DFT results

r²SCAN run on Sc3RhB2 (Cm) finished: atomic volume = 14.8 A^3/atom
r²SCAN+rVV10 run on Cu3Ga2P4 (Cmcm, #63) finished: atomic volume = 16.8 A^3/atom